At the SCAN level, 3R-tantalum disulfide [R3m, rhombohedral] shows a density of states within about 0.2 eV of the Fermi level of 0.751 states/eV per atom and a mean Fermi velocity of 2.686 10⁵ m/s.
At the r²SCAN level, CaSiP2O8 [C2/c, monoclinic] shows a median energy of the optical transitions of 13.64 eV.
According to HSE, Pb4SnSTe4 [R-3m] (remark: doubtful: it includes the strain energy of another functional's geometry) has an energy of formation of -0.43 eV per atom.
At the SevenNet-l3i5 (machine-learned potential) level, Hf3Zr3FeBi2 [P-62m, hexagonal] shows a lowest optical phonon at the zone centre (negative if imaginary) of 42.48 cm⁻¹.